Computed values

| Formula | Symmetry | System | Method | Remark | Result |
|---|---|---|---|---|---|
| a-TiO₂ with an OH site density of 4.1 sites/nm² | - | tetrakis(dimethylamido)hafnium adsorbed on a full inhibitor layer of 3-hexyne (bound by hexyne + H* → C6H11*; 2.7 per nm²), supercell area 1.46 nm², p_gas = 10 Pa | transition-state theory on optB88-vdW//r2SCAN+rVV10 | not checked against measurements; one patch of a glass that a learned potential made; with estimated vibrations | log10 of the equilibrium fractional coverage by the intact molecule at 250 °C, ignoring reactions -7.0 |
| freestanding HfO₂ membrane with (110) faces and 8 cation layers, derived from the cubic Fm-3m polymorph | - | 36 Å² surface cell, 2 H₂O added to each of the top and bottom faces | r2SCAN on r2SCAN+rVV10 geometries | the same calculation in r2SCAN+rVV10 missed its lab check; the film left that phase as it relaxed, and what it became depends on the search; rough, as the bare film leaves this phase | energy of adsorption on the initially bare film, per H₂O (negative when energetically favoured) -1.991 eV |
| the aqueous cleavage of the Si-H bond of SiH2(GeH3)-H (a cluster model of SiGe) by HF | - | 3 further explicit waters, etchant at 1 mol/L, associative path | PBE0-D3(BJ)/SMD//B3LYP-D4 | this method missed its lab check | free energy of activation ΔG_act (25 °C, max. rise from reactants or any prior minimum) 76.7 kJ mol⁻¹; log10(k_Eyring/s⁻¹) per bond at 25 °C with 1 mol/L etchant -0.6 |
| gas-phase dissociative ionization e⁻ + Ir(cod) → Ir⁺ + cod + 2 e⁻ | - | cod: 1,5-cyclooctadiene | PBE0-D3(BJ)//ωB97X-D3(BJ) | not checked against measurements; includes a large, rough spin-orbit shift; a ground state's spin is unsure | thermochemical reaction threshold ΔE(0 K) 12.16 eV |
| gaseous VF⁻ | - | quartet, anion of: vanadium monofluoride | ωB97X-D3(BJ) | - | Hirshfeld charge of the vanadium atom -0.62 e; Hirshfeld charge of the fluorine atom -0.38 e; unpaired spin population on vanadium from Hirshfeld analysis 2.97; unpaired spin population on fluorine from Hirshfeld analysis 0.03 |
| amorphous In-Zn-O with In:Zn = 5:1 | - | O atom (bonded to 3 In; 3.16 Å from the defect) at an O vacancy (charge 0; the missing O was bonded to 3 In; nearest metals In at 1.9 Å, In at 2.5 Å, In at 2.5 Å, In at 3.1 Å and In at 3.3 Å) | DFT (r2SCAN) | such values missed their lab check; a learned potential made the glass; it may ionize in a larger cell | ¹⁷O C_Q 3.96 MHz; quadrupolar asymmetry parameter ηQ 0.54 |
| AlH adspecies on the Al termination of Al₃Ta(110) | - | - | RPBE//rev-vdW-DF2 | the same calculation in rev-vdW-DF2 missed its lab check | energy of formation from Al(s) and H₂(g) 0.53 eV |
| clean Si(100)-p(2×2) with buckled dimers | - | C atom (in C3H8N; bonded to 2 H, N and C) of the adsorbed product of the step Hf(NEtMe)4 → Hf(NEtMe)3* + NEtMe*, surface coverage 0.85 nm⁻² | HSE06 ΔSCF on r2SCAN+rVV10 geometries | not checked against measurements; the product may have lower forms | C 1s CLS relative to C bonded to 2 H, one N and one C in an isolated Hf(NEtMe)4 molecule -0.46 eV |
| a single Ru adatom on Mo(110) with Ge in a quarter of its top layer | - | - | RPBE | not checked against measurements; the added element's arrangement is assumed | hopping diffusion barrier E_hop along the lowest-barrier direction 0.661 eV; E_exch, barrier for swapping with a top-layer atom 0.422 eV |
| fluorinated rutile SnO2(110), with 9.3 F per nm² | - | reaction Sn(hfac)* + F* + Hhfac(g) → Sn(hfac)2* + HF(g) at a top Sn atom (originally bonded to 5 O and 1 F), 1.29 nm² cell | rev-vdW-DF2//r2SCAN+rVV10 | not checked against measurements; a state may be metastable; crowded by its periodic images; sensitive to the slab's thickness | energy of reaction for ligand uptake 1.50 eV |
| H at an interstitial site in amorphous In-Ga oxide (In:Ga = 1:5 at. ratio) | - | charge state q = -1, hydroxyl with r(O–Ga) = 1.88, 1.97 Å and r(H···O) = 1.49 Å to the next O | DFT (r2SCAN) | a learned potential made the glass; this method's wavenumbers just missed their lab check | harmonic O–H stretch wavenumber 2449 cm^-1; length of the O–H bond 1.032 Å; Bader charge of H 0.65 e |
| hydroxylated m-ZrO₂(1̄11) with 4.5 × 10¹⁴ bridging OH/cm² | - | tetrakis(dimethylamido)hafnium adsorbed on a full inhibitor layer of ethanol (bound by EtOH + OH* → C2H5O* + H2O; 4.5 per nm²), supercell area of 1.33 nm² | rev-vdW-DF2//r2SCAN+rVV10 | not checked against measurements | ΔE_ads for the molecularly adsorbed state (negative = stable) -0.55 eV |
| pristine AlN(101̄0) | - | Al atom (bonded to 2 C and Cl, and to N of the surface) of intact adsorbed AlMe2Cl, surface coverage 1.08 nm⁻² | r2SCAN ΔSCF on r2SCAN+rVV10 geometries | not checked against measurements; at best metastable, as a reacted form is lower | Al 2p3/2 core-level shift with respect to Al bound to 2 C and Cl in gaseous dimethylaluminum chloride -0.92 eV; initial-state part of the Al 2p3/2 shift (relative to Al bonded to 2 C and Cl in gaseous AlMe2Cl) 0.65 eV; final-state (screening) part of the Al 2p3/2 shift (relative to Al bonded to 2 C and Cl in gaseous AlMe2Cl) -1.57 eV |
| La-doped wurtzite Zn₀.₆₇Mg₀.₃₃O with La on 12.5% of cation sites and charge-compensating vacancies on 6.25% of cation sites | - | zero stress, one Zn₂₃Mg₁₆La₆O₄₈ special quasirandom structure (SQS) | hybrid DFT (HSE06) | this method missed its lab check | calculated band gap (counting any defect levels) 3.20 eV |
| pristine RuAl(110) | - | W atom (in Cl3OW; bonded to O and 3 Cl, and to 2 Ru and Al of the surface) of reacted WOCl4 (split into Cl3OW (on Al and Ru) and Cl (on Al and Ru)), surface coverage 1.00 nm⁻² | RPBE ΔSCF on r2SCAN+rVV10 geometries | its lab check passed, but had no case like this; its calibration, in a metal, may not carry over; other products may be lower; less sure for a transition metal in a compound | binding energy Eb of the tungsten 4f7/2 level with respect to the Fermi energy after calibration to one experimental line 32.83 eV |
| cubic Sc2O3 | Ia-3 | interstitial H, charge -1, atom: O with 4 Sc at 2.03 to 2.14 Å, 2.3 Å from the defect | PBEsol ΔSCF on r2SCAN geometries | such values missed their lab check | O 1s core-level shift (CLS) referenced to the ideal bulk crystal -0.31 eV |